At the PBE level, alpha-germanium shows a B0 of 59 GPa. In the lab, it shows a bulk modulus of 75.8 GPa.
According to PBEsol, Bi₂Cu in I4/mcm has a B0 of 75 GPa.